Calculated properties

PBEsol predicts that Y16Sc3Al5O36 [P1] has a mean Sc–neighbor distance (4 nearest neighbors) of 1.936 angstrom.